Computed values

With r2SCAN, we obtain for an added oxygen atom in amorphous TiB2 (mean over cells, at the most stable site) (remark: a most stable site has a host atom moved to another place, and a lower one may have been missed; a learned potential made the glass) an O–host nearest-neighbor distance of 1.78 Å and a N_c of O of 4.3.

With r2SCAN, we obtain for an extra O atom in amorphous TaB2 (mean over cells, at the most stable site) (remark: a most stable site has a host atom moved to another place, and a lower one may have been missed; a learned potential made the glass) an O–host nearest-neighbor distance of 1.47 Å and a N_c of O of 4.